Calculations on rhombohedral InNb4Te4Se4 [R3m, No. 160] with r²SCAN+rVV10 shifted to the HSE06 gap yield a calculated onset above band gap of 0.12 eV, an onset of direct absorption at 10 per μm of 1.43 eV, a direct absorption at 589 nm of 17 per μm and an efficiency of an ideal solar cell 0.5 μm thick by direct absorption of 27.4 %.

With r²SCAN+rVV10 shifted to the HSE06 gap, we obtain for monoclinic Pd2AuBr6 [C2/m, No. 12] a calculated onset above band gap of 0.18 eV, an onset of direct absorption at 10 per μm of 1.29 eV, a direct absorption at 589 nm of 9.7 per μm and an efficiency of an ideal solar cell 0.5 μm thick by direct absorption of 27.4 %.

Calculations on rhombohedral Tb7CoI12 [R-3, No. 148] with r²SCAN+rVV10 shifted to the HSE06 gap (remark: 4f levels left out) yield a calculated onset above band gap of 0.08 eV, an onset of direct absorption at 10 per μm of 1.19 eV, a direct absorption at 589 nm of 6.6 per μm and an efficiency of an ideal solar cell 0.5 μm thick by direct absorption of 18.8 %.

Calculations on La6Ge3S14 [P3] with r²SCAN shifted to the HSE06 gap yield a calculated onset above band gap of 0.31 eV, an onset of direct absorption at 10 per μm of 3.06 eV, a direct absorption at 589 nm of 0.00 per μm and an efficiency of an ideal solar cell 0.5 μm thick by direct absorption of 13.7 %.